Calculated properties

formula & symmetry & system & method & atomic volume [Å³/atom] \\
\hline
tetragonal FePt4Zn & P4/mmm & (001) in-plane biaxial strain of -3% & SCAN+rVV10 & 13.6 \\
CaAg2Si2 & I4/mmm & - & DFT-PBEsol & 18.5 \\